Simulation summary

r2SCAN meta-GGA gives a two-dimensional crystal of rhombohedral ScSiSe3 (space group R-3, rhombohedral) (1 layer) an effective mass of electrons of 0.61 m₀. DFT (PBEsol) predicts that the (110) surface of ZrAuZn2 (space group F-43m) (6.8 Å film) has a vacuum work function of 4.27 eV. MS-PBEl predicts that a (001) slab of tetragonal Li2SnF6 (lithium hexafluorostannate) (space group P42/mnm, tetragonal) (4.6 Å film) has an ionization energy of 8.77 eV. r2SCAN meta-GGA predicts that a P dopant on a Si site (PSi) (site 5 of 5) in trigonal Sn5Ge2Si5 (space group P3m1, trigonal) (1 in 15) has a density of states N(E) averaged over approximately EF ± 0.4 eV of 0.118 states/eV per atom. HSE06 hybrid DFT gives Al substituting for Fe (site 1 of 2) in Fe3O4 (space group Amm2) (1 in 18) (remark: doubtful: the cells may be in different spin or electronic states, so their differences needn't come from the stated change) a density of states N(E) averaged over approximately EF ± 0.4 eV of 0.002 states/eV per atom and a maximum atom-resolved spin moment of 4.108 μB. DD-r2SCANH gives a Ba dopant on a Lu site (BaLu) (site 2 of 3) in monoclinic LuYO3 (space group Cm, monoclinic) (1 in 6) (remark: doubtful) a theoretical widest band gap in the vicinity of the Fermi level of 3.198 eV. r2SCAN meta-GGA gives hexagonal Ni6HfGe6 (10-11) (space group P6/mmm, hexagonal) (3.8 Å film) a vacuum work function of 4.75 eV. r2SCAN meta-GGA gives a neutral Sn vacancy (site 6 of 8) in Au3Cu5Sn8 (space group P3m1) (48-atom cell) a density of states N(E) averaged over approximately EF ± 0.4 eV of 0.336 states/eV per atom. r2SCAN+D3(BJ)-ATM predicts that tetragonal Al4InP5 (space group I-4, tetragonal) has a formation energy per atom of -0.66 eV per atom. HSE06 hybrid DFT gives tetragonal AlPd2Zr2Sb (space group I-42d, tetragonal) a theoretical electronic band gap of 0.82 eV. PET-OMat-S (machine-learned potential) predicts that trigonal CuCo9Ru4 (space group P3m1, trigonal) has a shear modulus (VRH average) of 104.2 GPa, a modulus of elasticity (Hill average) of 265.0 GPa, an elastic stiffness coefficient c11 of 351.4 GPa, an elastic stiffness coefficient c12 of 132.9 GPa, an elastic stiffness coefficient c13 of 108.3 GPa and an elastic stiffness coefficient c33 of 345.2 GPa. r2SCAN meta-GGA gives tetragonal CuIrBa2O6 (space group I4/m, tetragonal) (remark: not the ground state) a maximum atom-resolved spin moment of 1.291 μB. MEAM (force field) gives Ti2Ni2Al (space group P4/mbm) (remark: doubtful: it relaxed to a cell whose proportions differ from the given one's by over 8%) a volume per atom of 13.5 Å³/atom. DFT (PBEsol) gives orthorhombic Mo6Ti (010) (space group Fmmm, orthorhombic) (11.1 Å film) an E_surf of 2.98 J/m^2. r2SCAN meta-GGA predicts that a neutral Pt vacancy (site 4 of 4) in Pt9AuCu2 (space group P4/mmm) (48-atom cell) has a mean radial displacement of the defect's first coordination shell (positive outward) of -0.048 Å and a greatest distance moved by any host atom of 0.114 Å. PET-OMat-S (machine-learned potential) predicts that the (100) surface of ScAsS (space group P4/nmm) (9.1 Å film) has an E_surf of 0.89 J/m^2. r2SCAN meta-GGA predicts that rhombohedral Cu2Ni2Ru (0001) (space group R-3m, rhombohedral) (10.2 Å film) has a vacuum work function of 4.60 eV. HSE06 hybrid DFT gives a thin (001)-oriented layer of Ag2Pd3Pt (about 8 Å thick (on the ordered crystal's own axes)) a theoretical electronic band gap of 0.00 eV. r2SCAN+D4 predicts that trigonal Na6OTe2 (10-10) (space group P-3m1, trigonal) (5.9 Å film) has an E_surf of 0.49 J/m^2. HSE06 hybrid DFT predicts that monoclinic Ba2OHI (100) (space group C2/m, monoclinic) (6.1 Å film) has a theoretical direct band gap of 4.082 eV. DFT (PBEsol) predicts that orthorhombic SnHfS3Se (110) (space group Imm2, orthorhombic) (5.2 Å film) has an ionization energy of 5.83 eV. SevenNet-l3i5 (machine-learned potential) gives orthorhombic Cu5Rh3 (space group Cmmm, orthorhombic) a formation energy per atom of 0.09 eV per atom. r2SCAN meta-GGA predicts that the (010) surface of SrSn2Te3 (space group Immm) (9.6 Å film) has an E_surf of 0.28 J/m^2. r2SCAN+D3(BJ) gives BiI2Br (space group P1) a volume per atom of 41.2 Å³/atom. r2SCAN meta-GGA gives a neutral Zn-on-Sr antisite defect (ZnSr) (7-fold site) in triclinic AlZn3Sr3 (space group P-1, triclinic) (28-atom cell, from the pure elements) an energy of formation of 0.83 eV. HSE06 hybrid DFT gives a neutral Se-on-S antisite defect (SeS) (site 2 of 5) in rhombohedral Zn6HgS5Se2 (space group R3m, rhombohedral) (42-atom cell, from the pure elements) (remark: doubtful: it includes the strain energy of another functional's geometry) an energy of formation of 0.24 eV. r2SCAN meta-GGA predicts that Co substituting for Ir in Hf2MnIr (space group P4/mmm) (1 in 8) has a density of states N(E) averaged over approximately EF ± 0.4 eV of 0.387 states/eV per atom, a spin polarisation of the electronic states near the Fermi level of 11.48 %, a net magnetic moment of the simulation cell (spin only) of 1.018 μB and a maximum atom-resolved spin moment of 1.511 μB. r2SCAN meta-GGA predicts that orthorhombic Zn4Sr2Ba (space group Immm, orthorhombic) has a density of states N(E) averaged over approximately EF ± 0.2 eV of 0.823 states/eV per atom. DFT (PBEsol) predicts that FeB-type hafnium monosilicide (001) (5.2 Å film) has a density of states N(E) averaged over approximately EF ± 0.2 eV of 0.944 states/eV per atom. r2SCAN+D4 gives monoclinic Zn3Cd2SSe4 (100) (space group C2, monoclinic) (13.7 Å film) an ionization energy of 5.70 eV. r2SCAN meta-GGA gives a Sc dopant on a Cr site (ScCr) in hexagonal chromium disilicide (1 in 9) a net magnetic moment of the simulation cell (spin only) of 1.031 μB and a maximum atom-resolved spin moment of 0.284 μB. SCAN predicts that ilmenite-type magnesium metagermanate (10-11) (space group R-3, rhombohedral) (4.1 Å film) (remark: doubtful: it includes the strain energy of another functional's geometry) has an E_surf of 1.34 J/m^2.